Simulation summary

crystal  symmetry  system  theory  remark  result
Sn4Sc4Mg4PN11  P1, No. 1  pair in the close arrangement  HSE06 hybrid DFT  doubtful: the cells may differ in a second way, such as a distortion that only some of them made, so their differences needn't come from the stated change  computed largest eigenvalue gap in the neighborhood of the Fermi level 2.516 eV; computed HOMO-LUMO gap 2.516 eV
Cd4S3Te  R3m, No. 160  -  r2SCAN meta-GGA  -  computed smallest direct gap 0.248 eV
Sc3GeN  P4/mbm  (101) surface, 7.1 Å film  N12  doubtful: it includes the strain energy of another functional's geometry  surface energy σ 1.7 J/m2
NiTi2O5  Cmcm  neutral O vacancy (next to 1 Ni and 2 Ti), 48-atom cell  r2SCAN meta-GGA  -  maximum spin magnetic moment on a single atom 1.657 Bohr magnetons
HgMg3Se4  P-43m, No. 215  -  PBE0  -  computed E_g 2.9 eV
AgY2Mg  Fm-3m, No. 225  Pt_Ag, on 1 of 8 sublattice sites  HISS  -  average DOS within approximately ±0.4 eV of the Fermi level 0.616 states/eV per atom
Bi2IrO6  Pc, No. 7  Sn_Bi (site 2 of 2), Sn doping level: 25%  TASK  -  average DOS within approximately ±0.4 eV of the Fermi level 0.390 states/eV per atom
Mo3V2  R-3m, No. 166  -  PET-OMAD-S (machine-learned potential)  -  formation energy -0.1 eV/atom
CrAgTe2 (10-10) surface  R-3m, No. 166  t_film = 5.7 Å  MS1  -  average DOS within approximately ±0.2 eV of the Fermi level 0.337 states/eV per atom; spin polarisation in the vicinity of the Fermi level 42.71 %; maximum spin magnetic moment on a single atom 3.892 Bohr magnetons
In5As2Sb3  C2/m  neutral In interstitial, 30-atom cell  GGA-PBEsol  -  average DOS within approximately ±0.4 eV of the Fermi level 0.467 states/eV per atom
Ca (calcium)  -  thin film exposing the (0001) face, t ≈ 13 Å, outermost Ca atoms replaced with Cd  HSE06 hybrid DFT  -  average DOS within approximately ±0.2 eV of the Fermi level 0.751 states/eV per atom
Mn2NiCo  P4/mmm, No. 123  -  revTPSS  -  magnetization M 2.3 μ_B/atom
clinopyroxene FeNaGe2O6 (001) surface  -  t_film = 10.5 Å  r2SCAN meta-GGA  not the ground state  electron affinity 6.3 eV
ZnInAsSe  R3m  (11-20) surface, 4.2 Å film  DFT-LDA  -  electron affinity 3.5 eV
SnPb3Se2Te2 (010) surface  Cm, No. 8  t_film = 4.4 Å  HISS  -  computed smallest direct gap 1.942 eV
CaPbTe2  P4/mmm, No. 123  -  B3PW91  -  computed E_g 1.8 eV